Simulation summary

[r²SCAN] tetragonal Ti2MnIn (space group P4/mmm), at 2 GPa: unit cell dimension a = 3.072 Å, unit-cell edge length c = 6.666 Å, D_calc = 7.008 g/cm3, nearest-neighbor distance averaged over all atoms = 2.659 Å, shortest bond length from Ti to its first coordination sphere = 2.571 Å, longest Ti–neighbour distance in the first coordination sphere = 3.072 Å
[HSE] NaMoIn2F6 (space group I4/mmm): unit cell dimension a = 6.144 Å, unit-cell edge length c = 8.700 Å, D_calc = 4.678 g/cm3, nearest-neighbor distance averaged over all atoms = 2.283 Å
[GGA-PBEsol] rhombohedral CoHgF2 (space group R-3m), spins parallel: unit cell dimension a = 2.930 Å, unit-cell edge length c = 23.98 Å, D_calc = 8.311 g/cm3, nearest-neighbor distance averaged over all atoms = 2.249 Å
[HSE] tetragonal Cu2GaAlS4 (space group I-4): unit cell dimension a = 5.357 Å, unit-cell edge length c = 10.50 Å, D_calc = 3.878 g/cm3, nearest-neighbor distance averaged over all atoms = 2.285 Å, shortest bond length from S to its first coordination sphere = 2.264 Å, longest S–neighbour distance in the first coordination sphere = 2.333 Å
[r2SCAN+rVV10] trigonal Zr2Hf2PtSe10 (space group P3m1), -1.5% uniaxial strain along [11-20]: unit cell dimension a = 3.752 Å, unit-cell edge length c = 30.40 Å, D_calc = 6.895 g/cm3, nearest-neighbor distance averaged over all atoms = 2.637 Å, shortest bond length from Se to its first coordination sphere = 2.514 Å, longest Se–neighbour distance in the first coordination sphere = 2.692 Å
[r²SCAN] orthorhombic CsMg2Cd2As3 (space group Pmmm): unit cell dimension a = 4.473 Å, lattice parameter b = 4.504 Å, unit-cell edge length c = 10.91 Å, D_calc = 4.767 g/cm3, nearest-neighbor distance averaged over all atoms = 2.836 Å
[HSE] FeGaAl (space group I4mm), at 2 GPa: unit cell dimension a = 2.990 Å, unit-cell edge length c = 8.266 Å, D_calc = 6.855 g/cm3, nearest-neighbor distance averaged over all atoms = 2.466 Å, shortest bond length from Ga to its first coordination sphere = 2.491 Å, longest Ga–neighbour distance in the first coordination sphere = 2.990 Å
[r²SCAN] orthorhombic Ga4As3Bi (space group Amm2), Amm2 order: unit cell dimension a = 4.122 Å, lattice parameter b = 8.263 Å, unit-cell edge length c = 11.71 Å, D_calc = 5.936 g/cm3, nearest-neighbor distance averaged over all atoms = 2.491 Å